Compound & Case & Functional & Remark & Potential energy (relative to the slab at rest and the projectile far away) [eV] \\
\hline
bare W(110) & one impact of a neutral 5 eV F atom, incident along the normal, aimed at a point 0.1 Å from the highest W atom, on a line that passes 0.10 Å from W at the top and 1.48 Å from W 2.1 Å below the top, slab at 0 K, at the moment of the greatest force on the projectile & r2SCAN & not checked against measurements; one trajectory, not a mean & 4.68 \\